formula & space group & system & method & remark & E_vac − E_VBM [eV] \\
\hline
FeSO4 (1 0 0) & Pnma, no. 62 & terminated by half a plane of Fe over 3 O, from the bulk band edges & HSE06 & - & 6.4 \\
delafossite YCuO2 (01-15) & R-3m, no. 166 & terminated by half a plane of YO2 over Cu, from the bulk band edges & HSE06 & - & 5.9 \\
Mg4MnO5 (2 0 1) & C2/m, no. 12 & terminated by half a plane of O over Mg and O, from the bulk band edges & HSE06 & - & 4.7 \\
Ba6ZrO8 (1 0 0) & Fm-3m, no. 225 & terminated by Ba2ZrO4 over O, from the bulk band edges & HSE06 & - & 4.6 \\
Cs2V5O13 & I4mm & (101) surface, ending in half a plane of O over 2 O and V, from the bulk band edges & r2SCAN+U & - & 6.8 \\
In2CrTiF8 (1 -1 1) & P-1, no. 2 & terminated by half a plane of In2F2 over F, F, F, CrTi, F, F, F and In2F2, from the bulk band edges & r2SCAN+U+rVV10 & - & 5.0 \\
Nd3Au3Bi4 & I-43d & (100) surface, ending in NdAu over 2 Bi, from the bulk band edges & r2SCAN+rVV10 & 4f levels left out & 4.3 \\
SrB2S4 (01-15) & R-3, no. 148 & terminated by half a plane of S over 2 S and B, from the bulk band edges & HSE06 & - & 7.1 \\
ZrP2S6 (1 0 0) & P42/m, no. 84 & terminated by P over 2 S, from the bulk band edges & HSE06 & - & 6.7 \\
Mg2AsN3 (1 0 0) & Cmc21, no. 36 & terminated by Mg over N, from the bulk band edges & HSE06 & - & 5.1 \\
MgBr2 & P-3m1 & (10-10) surface, ending in Br over Mg, from the bulk band edges & r2SCAN+rVV10 & - & 7.8 \\
Ag3InAl2Se6 (1 0 5) & I-4, no. 82 & terminated by AlSe over Se, from the bulk band edges & HSE06 & - & 6.3 \\
α-quartz GeO2 (10-10) & P3121, no. 152 & terminated by Ge over O, from the bulk band edges & r²SCAN & - & 10.1 \\
KAu(IO3)4 & C2 & (100) surface, ending in half a plane of O over half a plane of O and I, from the bulk band edges & HSE06 & - & 8.9 \\
Ba2Ag(PO4)2 & C2/m & (100) surface, ending in half a plane of Ag over O, from the bulk band edges & r²SCAN & - & 6.0 \\
Co2IrO6 (1 0 1) & P42/mnm, no. 136 & terminated by O over Co, O and O, from the bulk band edges & HSE06 & - & 6.6 \\